| formula | space group | case | theory | result |
|---|---|---|---|---|
| trigonal Mg₂HgZn₅Se₈ | No. 156 | -1.5% uniaxial strain along [11-20] | DFT (PBEsol) | elastic strain energy 1.059 meV/atom; stress along the uniaxial loading direction (positive for tension) -0.935 GPa |
| NiSi2 | Fm-3m | -2.25% biaxial strain in the (110) plane, other dimensions held | CHGNet 0.3.0 (machine-learned potential) | elastic strain energy 13.03 meV/atom; direction-averaged in-plane stress σ_ip (positive for tension) -8.774 GPa |
| orthorhombic B₃N₂P | No. 44 | +1.2% biaxial strain in the (100) plane | r2SCAN meta-GGA | elastic strain energy 4.847 meV/atom; direction-averaged in-plane stress σ_ip (positive for tension) 8.643 GPa |
| monoclinic HfSn₂S₅Se | No. 8 | -4.5% uniaxial strain along [001] | r2SCAN+D3(BJ) | elastic strain energy 5.689 meV/atom; stress along the uniaxial loading direction (positive for tension) -1.913 GPa |
| rhombohedral Ba₃NiO₄ | No. 167 | -2.4% uniaxial strain along [11-20] | rigid-ion Morse (force field) | elastic strain energy 3.243 meV/atom; stress along the uniaxial loading direction (positive for tension) -2.356 GPa |
| skippenite (Bi2Se2Te) | R-3m | +1.5% biaxial strain in the (0001) plane | GFN1-xTB (tight binding) | elastic strain energy 2.350 meV/atom; direction-averaged in-plane stress σ_ip (positive for tension) 0.902 GPa |
| tetragonal Mg₃BN₃ | No. 123 | +1.6% biaxial strain in the (001) plane, other dimensions held | r2SCAN meta-GGA | elastic strain energy 4.777 meV/atom; direction-averaged in-plane stress σ_ip (positive for tension) 4.621 GPa |
| rhombohedral GaBP₂ | No. 160 | +3% biaxial strain in the (0001) plane | DFT (PBEsol) | elastic strain energy 20.13 meV/atom; direction-averaged in-plane stress σ_ip (positive for tension) 6.571 GPa |
| 6H-SiC | P63mc | +2.4% biaxial strain in the (0001) plane | GFN1-xTB (tight binding) | elastic strain energy 19.08 meV/atom; direction-averaged in-plane stress σ_ip (positive for tension) 10.84 GPa |
| tetragonal CuInSiS₄ | No. 82 | +1% biaxial strain in the (001) plane | DFT (PBEsol) | elastic strain energy 0.564 meV/atom; direction-averaged in-plane stress σ_ip (positive for tension) 0.426 GPa |
| LaCu2BiO2Se2 | P4mm | +0.5% biaxial strain in the (100) plane | DFT (PBEsol) | elastic strain energy 0.399 meV/atom; direction-averaged in-plane stress σ_ip (positive for tension) 0.742 GPa |
| cubic BAs | F-43m | +3.38% shear strain between [110] and [001] | DFT (PBEsol) | elastic strain energy 7.251 meV/atom; shear component of the stress tensor 5.070 GPa |
| tetragonal perovskite SrHfO₃ | - | +3% biaxial strain in the (001) plane, other dimensions held | DFT (PBEsol) | elastic strain energy 25.15 meV/atom; direction-averaged in-plane stress σ_ip (positive for tension) 9.339 GPa |
| full-Heusler Ba₂AuSb | - | +3% biaxial strain in the (001) plane | rSCAN | elastic strain energy 14.76 meV/atom; direction-averaged in-plane stress σ_ip (positive for tension) 2.164 GPa |
| hexagonal WMoS₄ | No. 187 | -2% uniaxial strain along [11-20] | r2SCAN+rVV10 | elastic strain energy 5.545 meV/atom; stress along the uniaxial loading direction (positive for tension) -4.952 GPa |
| tetragonal Li₄OBr₂ | No. 139 | +2.25% uniaxial strain along [110], other dimensions held | PET-MAD-S 1.6 (machine-learned potential) | elastic strain energy 1.795 meV/atom; stress along the uniaxial loading direction (positive for tension) 1.648 GPa |